Calculated properties

- triclinic Ba4Si2Se3S5 (P1): r2SCAN+D3(BJ)-ATM (remark: doubtful) harmonic average of the effective mass of holes over crystal directions 0.557 m_e
- trigonal MgRaPH (P3m1), (0001) plane strained biaxially by -0.5%: rVV10+SOC (remark: without LO-TO splitting) highest optical phonon frequency at Γ 1014 cm^-1
- orthorhombic CrHf5 (Cmmm): PET-OMat-S (machine-learned potential) lowest optical-branch frequency at the BZ center (negative for an imaginary mode) -55.55 cm^-1
- SrSe2 (C2/c), on the lattice of SrS2: hybrid DFT (HSE06) calculated electronic band gap 1.24 eV
- tetragonal LaO2 (I4_1/amd): AM05 DOS within ~0.2 eV of EF 1.577 states/eV per atom
- Ti3HfCN3 (I4mm): DFT (PBEsol) DOS within ~0.2 eV of EF 0.353 states/eV per atom, Hill-averaged shear modulus GH 196.7 GPa, Young's modulus E in the Hill approximation 478.9 GPa, C11 619.6 GPa, C12 122.4 GPa, C13 120.6 GPa
- trigonal Ag3Ca2 (P-3m1): PET-MAD-S 1.6 (machine-learned potential) Hill-averaged shear modulus GH 6.84 GPa, Young's modulus E in the Hill approximation 18.70 GPa, C11 58.96 GPa, C12 48.13 GPa, C13 26.15 GPa, C33 15.99 GPa
- rhombohedral SrRaSTe (R3m): hybrid DFT (HSE06) calculated smallest direct gap 2.977 eV
- cubic SnK2H6 (Fm-3m): DFT (r2SCAN) lowest optical-branch frequency at the BZ center (negative for an imaginary mode) 110.6 cm^-1
- tetragonal HfY2Mg3 (P4/mmm): DFT (r2SCAN) DOS within ~0.2 eV of EF 0.900 states/eV per atom, Drude plasma energy ħω_p averaged over directions 2.276 eV, Drude ħω_p (ab-plane component) 2.470 eV, c-axis Drude plasma frequency 1.826 eV, orientation-averaged ρλ product 26.42 10⁻¹⁶ Ω m², in-plane ρλ product 22.23 10⁻¹⁶ Ω m²
- tetragonal Ag2AsPN4 (I-4): DFT (r2SCAN) heat of formation 0.17 eV/atom
- trigonal Rh2SrP2 (P3_221): DFT (r2SCAN) mass per unit volume 6.391 g/cm3, mean NN distance 2.448 angstrom, lattice constant a 6.732 angstrom, c-axis length 7.057 angstrom, Rh-site bond length averaged over the 4 nearest neighbours 2.329 angstrom
- trigonal TiCdTeO6 (P312): DFT (r2SCAN) calculated electronic band gap 2.63 eV
- monoclinic Sr2CN2I2 (C2/m): DFT (r2SCAN) lowest optical-branch frequency at the BZ center (negative for an imaginary mode) 48.97 cm^-1, κl,avg (300 K) 1.586 W/m·K, lattice thermal conductivity (κxx + κyy + κzz)/3 at 300 K with one isotope per element 1.586 W/m·K
- hexagonal SnAg5 (P-62m), (0001) plane strained biaxially by -1%: PET-OMat-S (machine-learned potential) E(ε) − E(0) 1.241 meV per atom, ⟨σ∥⟩ (tension positive) -1.091 GPa
- chalcopyrite SnZnN2: DFT (LDA) volume per atom 13.2 Å³ per atom
- tetragonal GaCo2Sc3 (P4/mmm): WC DOS within ~0.2 eV of EF 0.504 states/eV per atom, spin polarization around the Fermi energy 32.44 %, highest spin magnetic moment among all atomic sites 0.666 μ_B
- monoclinic Cu2Fe2Co (P2/m): hybrid DFT (HSE06) DOS within ~0.4 eV of EF 0.336 states/eV per atom, spin polarization around the Fermi energy -37.54 %, highest spin magnetic moment among all atomic sites 3.281 μ_B
- SnSTe (P-3m1): optB88-vdW volume per atom 28.4 Å³ per atom
- tetragonal Pb5Sb2OTe (P4/mmm): DFT (r2SCAN) (remark: without LO-TO splitting) highest optical phonon frequency at Γ 154 cm^-1
- orthorhombic CuAuCaSi2 (F222): DFT (PBEsol) DOS within ~0.4 eV of EF 0.314 states/eV per atom, highest phonon frequency at q = 0 for the cell used in the calculation 438.1 cm^-1
- rhombohedral SnMgTe2 (R-3m): rSCAN DOS within ~0.2 eV of EF 0.031 states/eV per atom
- trigonal In2Sc3GdN6 (P3m1): SOGGA volume per atom 12.2 Å³ per atom
- CdSnAsSb (Cc): hybrid DFT (HSE06) (remark: doubtful: it includes the strain energy of another functional's geometry) heat of formation -0.14 eV/atom